First-principles data

formula & space group & case & functional & result \\
\hline
hexagonal barium sulfide & P6$_3$/mmc, no. 194 & uniaxial strain ε = +2.4% along [1$\bar{1}$00] & PET-OMat-S (machine-learned potential) & strain energy per atom 3.149 meV per atom; axial stress under uniaxial loading (tensile positive) 1.248 GPa \\
cubic tellurium & Pm$\bar{3}$m, no. 221 & +2.25% shear, axes [100] and [001] & PET-OMat-S (machine-learned potential) & strain energy per atom 0.485 meV per atom; shear component of the stress tensor 0.234 GPa \\